Compound; Space group; Theory; Result
Zr3CoN; Cmcm; r2SCAN; "nearest neighbours (Zr–N) 2.28 Å; nearest neighbours (Zr–Co) 2.63 Å"
La₂Pt₄Zn₅; Fmmm, #69; r2SCAN; "electrons per atom (filled shells, Zn 3d) 10; band centre from the Fermi level (filled shells, Zn 3d) -7.40 eV"